Simulation summary

Compound & Symmetry & Functional & Computed band gap [eV] \\
\hline
Al₂ZrSn₄O₁₃ & P2/m, monoclinic & hybrid DFT (HSE06) & 3.08 \\
La₂YMgO₅Cl & P2₁/c, monoclinic & hybrid DFT (HSE06) & 5.21 \\